Simulation summary

crystal; space group; system; functional; remark; γ_surf [J/m2]
CoIn2; I4/mcm; (101) surface, 8.4 Å film; hybrid DFT (HSE06); doubtful: it includes the strain energy of another functional's geometry; 0.93